Calculated properties

When MoNiP (Fe2P type, P-62m) is measured, the band gap is 0 eV (a metal, no gap). We ran r2SCAN meta-GGA on MoNiP [Pnma] and found that its calculated band gap is 0.0 eV. We ran r2SCAN meta-GGA on the CuNd2KS4(130) surface [Cmcm] and found that its surface energy is 0.5 J/m². We ran HSE06 hybrid DFT on Gd3YO6 [Ia-3] and found that its volume is 16 Å³ per atom. When the RuScSi(201) surface [Pnma] is calculated with r2SCAN meta-GGA, the surface energy is 1.8 J/m².